1. epsilon-silver vanadium oxide in C2/m, monoclinic: r2SCAN silver phonon band centre 82 cm^-1, vanadium phonon band centre 352 cm^-1, oxygen phonon band centre 428 cm^-1
2. MgCr2O6 in Amm2: r2SCAN+U magnesium phonon band centre 322 cm^-1, chromium phonon band centre 407 cm^-1, oxygen phonon band centre 463 cm^-1
3. lanthanum dioxycarbonate in C2/c, monoclinic: r2SCAN lanthanum phonon band centre 141 cm^-1, carbon phonon band centre 1007 cm^-1, oxygen phonon band centre 436 cm^-1
4. Ca2SnS4 in Pnma, orthorhombic: r2SCAN+rVV10 calcium phonon band centre 177 cm^-1, tin phonon band centre 148 cm^-1, sulfur phonon band centre 226 cm^-1
5. RbAl(NH2)4 in P4/n, tetragonal: r2SCAN+rVV10 rubidium phonon band centre 68 cm^-1, aluminum phonon band centre 427 cm^-1, nitrogen phonon band centre 487 cm^-1, hydrogen phonon band centre 1636 cm^-1
6. NiFeSe4 in P21/c: r2SCAN nickel phonon band centre 169 cm^-1, iron phonon band centre 241 cm^-1, selenium phonon band centre 179 cm^-1
7. Ba3Mn2S7 in I4/mmm, tetragonal: r2SCAN barium phonon band centre 79 cm^-1, manganese phonon band centre 164 cm^-1, sulfur phonon band centre 173 cm^-1
8. chalcopyrite zinc tin nitride in I-42d, tetragonal: r2SCAN zinc phonon band centre 177 cm^-1, tin phonon band centre 188 cm^-1, nitrogen phonon band centre 533 cm^-1
9. Sr4N2HBr in R-3m, rhombohedral: r2SCAN strontium phonon band centre 129 cm^-1, nitrogen phonon band centre 320 cm^-1, hydrogen phonon band centre 595 cm^-1, bromine phonon band centre 99 cm^-1
10. chalcopyrite In0.5Ga0.5P: r2SCAN indium phonon band centre 124 cm^-1, gallium phonon band centre 175 cm^-1, phosphorus phonon band centre 305 cm^-1
11. Sc2(SeO3)2(SeO4) in P21/c: r2SCAN scandium phonon band centre 270 cm^-1, selenium phonon band centre 288 cm^-1, oxygen phonon band centre 440 cm^-1
12. Cu2MgSiSe2S2 in C2, monoclinic: r2SCAN copper phonon band centre 115 cm^-1, magnesium phonon band centre 239 cm^-1, silicon phonon band centre 367 cm^-1, selenium phonon band centre 159 cm^-1, sulfur phonon band centre 274 cm^-1
13. Rb2AgBrF8 in Immm: r2SCAN rubidium phonon band centre 77 cm^-1, silver phonon band centre 199 cm^-1, bromine phonon band centre 216 cm^-1, fluorine phonon band centre 259 cm^-1
14. SrWN3 in P1, triclinic: r2SCAN strontium phonon band centre 134 cm^-1, tungsten phonon band centre 193 cm^-1, nitrogen phonon band centre 524 cm^-1
15. LaEr3S6 in P21/m: r2SCAN lanthanum phonon band centre 112 cm^-1, erbium phonon band centre 105 cm^-1, sulfur phonon band centre 234 cm^-1
16. SrGaAs in Pnma, orthorhombic: r2SCAN+rVV10 average phonon frequency 130 cm^-1, first-moment Debye temperature 250 K, largest phonon band gap 0 cm^-1, ZPVE 24.2 meV/atom, heat capacity per unit mass at constant volume and 298 K 0.311 J g⁻¹ K⁻¹
17. RbSnSe2S in P-1, triclinic: r2SCAN+rVV10 rubidium phonon band centre 63 cm^-1, tin phonon band centre 140 cm^-1, selenium phonon band centre 128 cm^-1, sulfur phonon band centre 220 cm^-1
18. RbPrS2 in R-3m, rhombohedral: r2SCAN+rVV10 rubidium phonon band centre 82 cm^-1, praseodymium phonon band centre 111 cm^-1, sulfur phonon band centre 206 cm^-1